First-principles data

- low-density amorphous InGaZnO4 (5.53 g/cm³), Zn atom (bonded to 5 O at 1.92 to 2.23 Å), non-defective cell, melt-quench realization 4: r²SCAN with semicore states (remark: such values missed their lab check; a learned potential made the glass) ⁶⁷Zn quadrupolar coupling constant C_Q -13.1 MHz